Calculated properties

Within DFT-HSE06, N_O-Li_Zn in wurtzite ZnO (charge -1, spin 1/2, about C3v symmetry, nucleus: Zn with 4 O at 1.97 to 2.00 Å, 2.99 Å from the atom with the most spin) is found to have a quadrupole coupling eQVzz/h of ⁶⁷Zn of 5.87 MHz, a field-gradient asymmetry η of 0.00, a net spin on the atom (in its Voronoi cell) of 0.003 electrons, a net s spin on the atom (in its PAW sphere) of -0.001 electrons, a net p spin on the atom (in its PAW sphere) of -0.001 electrons and a net d spin on the atom (in its PAW sphere) of 0.002 electrons.
Zn_Al-Zn_Al in α-Al₂O₃ (R3̄c) (charge 0, spin 1, about Ci symmetry, nucleus: Zn with 6 O at 1.91 to 2.16 Å, part of the defect, 1.98 Å from the atom with the most spin, mean of 2 alike) was studied in DFT-HSE06 (remark: HSE06, which gave the structure, may spread the hole too far; the sign means little, as η is near 1), where its quadrupole coupling eQVzz/h of ⁶⁷Zn equals -14.2 MHz and its field-gradient asymmetry η equals 0.98.